Calculated properties

reaction Ir(MeCp)(chd)* → Ir(chd)* + (MeCp)* on Ir(111) precovered with 5.6 NH per nm², 1.61 nm² cell, chd: 1,3-cyclohexadiene | rev-vdW-DF2 (remark: the layer has a lower arrangement that the search missed; the search may have missed a lower arrangement of the layer; DFT didn't follow the whole path) | transition-state Ir–C bond length for the bond being broken 2.22 Å | magnitude of the TS imaginary frequency with the slab atoms held fixed 56 cm-1 | Q_ads^TS (Bader, net) -0.09 e | zero-point energy correction to the forward activation energy -0.09 eV
SiO2 on the (0001) and (000-1) surfaces of 4H-SiC, C atom (bonded to 2 H at 1.08 to 1.09 Å and 2 Si at 1.95 to 1.98 Å; bonded to the added H; 0.7 Å into the amorphous SiO2 from the interface at the Si face (0001) of 4H-SiC) at interstitial H (charge 0; spin moment 1 μB; 1.2 Å into the amorphous SiO2 from the interface at the Si face (0001) of 4H-SiC) in a stack | HSE06 ΔSCF (remark: atoms' shifts narrowly missed their lab check; one small model of the interface; the mean of any spin-split line; includes this model's interface dipole) | C 1s core-level shift (CLS) referenced to the average binding energy inside the 4H-SiC with the defect absent 0.23 eV